MoCoIrGe (space group F-43m) was studied in OFR2, where its ΔH$_f$ equals -0.02 eV per atom.
the yttrium indium platinum oxide YInPt$_2$O$_7$ (space group Imma) was studied in DFT (PBEsol), where its ΔH$_f$ equals -1.64 eV per atom.
Within r2SCAN meta-GGA, Ca4PSe2Cl (space group I4/mmm) is found to have a ΔH$_f$ of -2.12 eV per atom.
ordered GaTe$_{0.25}$S$_{0.75}$ (space group C2/m) (P1-ordered, unlike-pair fraction 50%) was studied in SevenNet-0+D3(BJ) (machine-learned potential), where its ΔH$_f$ equals -0.61 eV per atom.
the yttrium manganese copper antimonide YMnCuSb$_2$ (space group I-4m2) was studied in WC (remark: not the ground state), where its ΔH$_f$ equals -0.28 eV per atom.
Mg3HgZn3O7 (space group R3m) was studied in WC (remark: doubtful: it includes the strain energy of another functional's geometry), where its ΔH$_f$ equals -1.82 eV per atom.
intermetallic Ta$_4$Al (space group Fmmm) was studied in DFT (PBEsol), where its ΔH$_f$ equals -0.06 eV per atom. Experimentally, Ta4Al (phase not stated) has a formation enthalpy of -43.5 kJ/mol, or -0.0902 eV/atom (298 K, Knudsen effusion mass spectrometry).
the tantalum tin carbide Ta$_3$SnC (space group Cmcm) was studied in MACE-MPA-0 (machine-learned potential), where its ΔH$_f$ equals -0.32 eV per atom.
the barium silver indium germanide Ba$_2$Ag$_4$InGe$_3$ (space group P-4m2) was studied in r2SCAN+rVV10+SOC, where its ΔH$_f$ equals -0.32 eV per atom.
ordered Sn$_{0.4}$Ge$_{0.6}$Se (space group Immm) was studied in DFT (PBEsol), where its ΔH$_f$ equals -0.31 eV per atom.
Within r2SCAN meta-GGA, Be2CuScTe4 (space group Aem2) is found to have a ΔH$_f$ of -0.57 eV per atom.
Within SCAN+rVV10, the scandium silver zirconium selenide ScAgZrSe$_4$ (space group Imma) (remark: doubtful: it includes the strain energy of another functional's geometry) is found to have a ΔH$_f$ of -1.36 eV per atom.